Computed values

## alpha-quartz SiO2 (P3221), C on O's site, charge +1, spin 1/2, about C1 symmetry, nucleus: Si with 4 O at 1.59 to 1.67 Å, 2.84 Å from the atom with the most spin
PBEsol on HSE06 geometries results
remark: this charge is never the stable one; the isotropic part lacks core polarization
²⁹Si isotropic hf coupling (A_xx + A_yy + A_zz)/3: 3.37 MHz
axial component b of the ²⁹Si hyperfine tensor (A∥ = a + 2b): 0.83 MHz

## beta-Si3N4, Mg–H defect pair (Mg_{Si}–H_{i}), charge 0, spin 1/2, about Cs symmetry, nucleus: Si with 4 N at 1.71 to 1.73 Å, 1.73 Å from the atom with the most spin
DD-PBE0 on HSE06 geometries results
remark: the isotropic part lacks core polarization
²⁹Si isotropic hf coupling (A_xx + A_yy + A_zz)/3: 26.1 MHz
axial component b of the ²⁹Si hyperfine tensor (A∥ = a + 2b): 0.40 MHz

## diamond cubic Si (Fd-3m), Au on Si's site, charge +1, spin 1, about Cs symmetry, nucleus: Si with 4 Si at 2.34 to 2.36 Å, 3.88 Å from the atom with the most spin, mean of 2 alike
DD-PBE0 on HSE06 geometries results
remark: the ground state is unsure; the isotropic part lacks core polarization
²⁹Si isotropic hf coupling (A_xx + A_yy + A_zz)/3: -4.56 MHz
axial component b of the ²⁹Si hyperfine tensor (A∥ = a + 2b): -1.99 MHz

## 3C-SiC, vacancy–H defect pair (V_{Si}–H_{i}), 3C polytype, charge -1, spin 1, about C3v symmetry, nucleus: Si with 4 C at 1.83 to 1.91 Å, 1.83 Å from the atom with the most spin, mean of 3 alike
hybrid DFT (HSE06) results
remark: the isotropic part lacks core polarization
²⁹Si isotropic hf coupling (A_xx + A_yy + A_zz)/3: 12.9 MHz
axial component b of the ²⁹Si hyperfine tensor (A∥ = a + 2b): 0.10 MHz